Computed values

According to TASK, an O vacancy with added 2 H near the interface of amorphous HfO2 on amorphous SiO2 (2.0 Å into the amorphous HfO2 from interface 1) (remark: one site in one model; the passivant doesn't stay bonded at the defect; the defect moves or rebonds away from this site; an unsure charge correction; the same calculation in HSE06 missed its lab check) has a transition level above valence band of amorphous HfO2 (+4/+2) of 1.78 eV.
According to DFT (r2SCAN), V_O defect in the interface region of a-HfO₂ on a-Al₂O₃ (5.0 Å into the amorphous Al2O3 from interface 1, at a site bonded to 3 Al) (remark: one site in one model; a metastable level in HSE06; includes a wider rearrangement of the stack; not converged with the cell's size; an unsure charge correction; the same calculation in HSE06 missed its lab check) has a transition level above valence band of amorphous HfO2 (+1/0) of 2.49 eV.